DFT results

| crystal | symmetry | case | theory | remark | result | expt. |
|---|---|---|---|---|---|---|
| D023 zirconium trialuminide | - | (100)-oriented surface, 4.0 Å thick | r2SCAN meta-GGA | - | workfunction 4.0 eV | ZrAl3 (phase not stated): work function = 3.31 eV (1400 K, approximate) |
| Fe2PtNi | Pmmm | - | DFT (PBEsol) | - | unit cell dimension a 2.609 angstrom; b 3.617 angstrom; cell length c 5.148 angstrom; mass per unit volume 12.49 g/cc; avg. NN distance r$_{NN}$ 2.479 angstrom; minimum nearest-neighbour distance 2.404 angstrom | - |
| orthorhombic intermetallic Cu$_2$NiSn | No. 31 | - | DFT (PBE) | - | DOS within ~0.2 eV of E$_F$ 0.440 states/eV per atom | - |
| CaMgH4 | I41md | - | DFT (PBE) | doubtful | m$_e$* 0.64 m₀ | - |
| monoclinic SnGeSe$_4$ | No. 12 | nanosheet, 1-layer | DFT-LDA | - | VBM depth below vacuum 5.8 eV | - |
| monoclinic Zr$_4$CN$_3$ | No. 12 | (010)-oriented surface, 6.4 Å thick | DFT (PBEsol) | - | workfunction 3.6 eV | - |
| orthorhombic Al$_3$P$_2$As | No. 44 | (100)-oriented surface, 5.8 Å thick | HSE06@PBE | - | computed E$_g$ 1.0 eV | - |
| trigonal HfTa$_2$C$_3$ (hafnium tantalum carbide) | No. 164 | - | DFT (PBE) | - | unit cell dimension a 3.204 angstrom; cell length c 7.841 angstrom | - |
| Mo4SSe7 | P3m1 | neutral Mo vacancy (site 4 of 4), 36-atom cell, from the pure elements | r2SCAN+D3(BJ) | - | defect formation energy 5.7 eV | - |
| tetragonal Cu$_2$ZnZrS$_4$ (copper zinc zirconium sulfide) | No. 121 | - | DFT (PBE) | doubtful | m$_e$* 0.73 m₀ | - |
| orthorhombic Hf$_3$Si$_3$P$_8$ | No. 44 | neutral P$_\text{i}$ center, supercell size: 28 atoms | DFT-LDA | - | DOS within ~0.4 eV of E$_F$ 0.374 states/eV per atom | - |
| trigonal ZrTi$_2$N$_3$ (zirconium titanium nitride) | No. 164 | (10$\bar{1}$0)-oriented surface, 10.6 Å thick | DFT (PBE) | - | workfunction 4.0 eV | - |